formula & symmetry & system & functional & remark & result & measured \\
\hline
TaNbW2S8 & - & sheet & DFT-PBE & - & work function 5.92 eV & - \\
Fe2CoNi & P4/mmm & (110) surface, 4.1 Å film & PET-OMat-S (machine-learned potential) & - & surface energy γ 1.97 J m-2 & - \\
M'-type YTaO4 (010) surface & - & 16.3 Å film & DFT (LDA) & - & electron affinity 3.92 eV & - \\
SnGe2Sb6S3Te9 & Cm & - & DFT-HSE06 & doubtful: it includes the strain energy of another functional's geometry & ΔE_mix vs. R3m GeSb2STe3 and R3m SnSb2STe3 -0.845 meV atom⁻¹ & - \\
YHg & Pm-3m & - & DFT-r2SCAN & - & density of states within about 0.2 eV of the Fermi energy 0.762 states/eV per atom; Fermi velocity averaged over the Fermi surface 4.829 10⁵ m/s & - \\
3R-MoSe2 & - & sheet, 5 layers & DFT (LDA) & - & CBM effective mass 0.64 m_0 & - \\
FeCoB2 & Pmn21 & - & DFT-PBEsol & - & E_f -0.43 eV/atom & - \\
TaAl & P-6m2 & (11-20) surface, 8.8 Å film & DFT-PBE & - & mean NN distance 2.780 Å; height difference between the highest and lowest nuclei in the film 7.046 Å; minimum distance between any two atoms 2.745 Å & - \\
NaLaCd4P4 (100) surface & P2/m & 7.0 Å film & DFT (LDA) & - & electron affinity 3.70 eV & - \\
TaIrSi2 & Pmn21 & (100) surface, 4.1 Å film & DFT-PBE & - & ionisation energy 4.76 eV & - \\
Bi2Te3 & R-3m & sheet, 1 layer & HSE06@PBE & - & ionisation energy 5.61 eV & Bi2Te3 (R-3m): ionisation energy 5.3 eV (photoemission threshold) \\
Au3CuSn4 & C2/m & - & PET-OMAD-S (machine-learned potential) & - & E_f -0.17 eV/atom & - \\